First-principles data

thenardite (sodium sulfate) | r²SCAN | mean lattice thermal conductivity with one isotope of each element at 300 K by the Boltzmann equation in r2SCAN 1.84 W/(m K) | share of the heat-carrying phonons' scattering that is by four-phonon collisions at 300 K by the Boltzmann equation in r2SCAN 30 %
SnP2Se6 (R3) | r²SCAN | calculated Kane energy of the transition across the least direct gap 0.25 eV
SnGeF4 (P2/c) | optB86b-vdW | density 4.40 g/cm³
K1 Nb1 Te2 (#194), carriers: electrons | full matrix elements in PBEsol, on HSE06's bands | electron mobility from full matrix elements 79 cm²/(V s)
N1 P1 Th1 (#11) | HSE | calculated band gap 0.00 eV
As2 Au1 Cd4 Na1 (#166) | r²SCAN | volume 24.3 Å³/atom
Cd2 Mg4 Te1 Y2 (#139) | r²SCAN | share of sunlight that a flat surface absorbs 29 % | plasmonic quality −ε1/ε2 at 800 nm 0.30 | reflectance at 800 nm 66 % | transmittance of daylight through a film 10 nm thick 18 %
Br8 Ca5 Hg3 O4 (#6) | r2SCAN+rVV10 | volume 24.7 Å³/atom
Be1 Pa1 Rh3 (#221) | r²SCAN | net moment 0.00 μB/atom
Ca1 H1 I1 O4 (#1) | r²SCAN | density 3.42 g/cm³ | energy above competing phases 55 meV/atom | cohesive energy 3.83 eV/atom
F6 Li1 Pt1 Rb1 (#163), temperature: 300 | Boltzmann equation in PET-MAD, on a structure that the potential relaxed and DFT didn't | share of the lattice thermal conductivity that is tunnelling between modes at 300 K by the Boltzmann equation in a learned potential 17 % | share of the heat-carrying phonons' scattering that is by four-phonon collisions at 300 K by the Boltzmann equation in a learned potential 17 % | free path beyond which half of the heat is carried at 300 K by the Boltzmann equation in a learned potential 10.0 nm
rubidium hexabromotitanate(IV) (#225) | HSE | calculated least direct gap 2.63 eV
Nb3TeI7 (P3m1) | r2SCAN+rVV10 | energy of formation -0.68 eV/atom
Au2 Ca1 Sb2 Th1 (#187) | r²SCAN | energy of formation -0.90 eV/atom
indium antimonate (#65) | a calculation of effective masses (r2SCAN on HSE06's structure, without spin-orbit coupling) | mean hole mass 1.72 mₑ | density-of-states mass of the electrons 0.23 mₑ | electron mass in the lightest direction 0.20 mₑ | electron mass in the heaviest direction 0.29 mₑ | electrons' distance to the next band at their edge 4.00 eV | density-of-states mass of the holes 1.67 mₑ
O6 Pd1 Sr2 Ti1 (#148) | r²SCAN | volume 12.5 Å³/atom
Al2 Pd1 Ru1 (#225) | r²SCAN | width of the hyperbolic range of photon energy 0.00 eV | chroma C* 6 | lightness L* 73 | redness a* 6 | yellowness b* 3 | least plasma energy over polarisations 4.90 eV
B1 Bi1 Mg1 O4 (#62) | r2SCAN+rVV10 | energy above competing phases 19 meV/atom
gallium antimonate (#109), temperature: 300 | PET-MAD, anharmonic (SCPH), static frequency at 300 K, on a structure that the potential relaxed and DFT didn't | static frequency of the lowest optical mode at Γ at 300 K by SCPH in a learned potential 126 cm⁻¹
Cl4 Hf1 Hg1 (#15) | optB86b-vdW | density 4.66 g/cm³ | energy above competing phases 51 meV/atom
Li1 Pt2 Tc3 (#187) | isotropic Eliashberg theory in PBEsol | superconducting temperature by isotropic Eliashberg theory 6.8 K
In3IBr2 (Cmcm) | r2SCAN+rVV10 | density 5.33 g/cm³ | energy above competing phases 5 meV/atom | cohesive energy 2.72 eV/atom
cesium chromium tribromide (#15) | HSE | calculated least direct gap 2.86 eV
K1 Li1 Se1 (#129), carriers: electrons | PBEsol, with HSE06's band energies | electron mobility from full matrix elements, along the best axis 81 cm²/(V s) | electron mobility in the basal plane, where the crystal is tetragonal, trigonal or hexagonal 81 cm²/(V s) | electron mobility along c, where the crystal is tetragonal, trigonal or hexagonal 80 cm²/(V s) | weighted electron mobility, the mobility times the density-of-states mass to the power 3/2 12 cm²/(V s) | momentum relaxation time of electrons 14 fs | acoustic phonons' share of the electrons' resistance, to the nearest 5% 0.0 %